With PBEsol, quasi-harmonic to first order, we obtain for La₃N₁₁Si₆ (P4bm) a c-axis coefficient of thermal expansion αc at room temperature calculated with PBEsol of 1.8 ×10⁻⁶ K⁻¹.
With DFT (r2SCAN), we obtain for La8Ti3W13O51 (P3m1) a volume of 13.1 Å³ per atom.
Calculations on Pt₆Si₅(100) (P2₁/m) with DFT (r2SCAN) yield a workfunction of 4.60 eV.
With r²SCAN+U, we obtain for CrF₈Li₆ (I4/mmm) a ΔHf of -3.00 eV atom⁻¹.